DFT results

- Sb2Te3 on PtO2: r2SCAN+rVV10 binding energy 17.42 meV/Å², spacing 3.008 Å